Within ωB97M-V//PBE0-D3(BJ), the gas-phase reaction In(Me-amd) → In + Me-amd (Me-amd: N,N'-dimethylacetamidinato) (remark: not checked against measurements; spin-orbit coupling is treated only roughly) is found to have a BDE_298 of 310.9 kJ/mol, a reaction Gibbs energy, Δ$_{r}$G, at T = 298 K and p = 1 bar of 275 kJ/mol, a reaction Gibbs energy, Δ$_{r}$G, at T = 500 K and p = 1 bar of 249 kJ/mol and a reaction Gibbs energy, Δ$_{r}$G, at T = 700 K and p = 1 bar of 223 kJ/mol.
Within ωB97M(2)//PBE0-D3(BJ), the gas-phase reaction Co(iPr-amd)2 → Co(iPr-amd) + iPr-amd (iPr-amd: N,N'-diisopropylacetamidinato) (remark: not checked against measurements) is found to have a BDE_298 of 404.1 kJ/mol.
the gas-phase reaction SiHMe(OEt)2 → SiH(OEt)2 + Me was studied in ωB97M(2)//PBE0-D3(BJ), where its BDE_298 equals 403.7 kJ/mol.
Within CCSD(T)//PBE0-D3(BJ), the gas-phase reaction GaCl2 → GaCl + Cl (remark: not checked against measurements) is found to have a BDE_298 of 181.0 kJ/mol.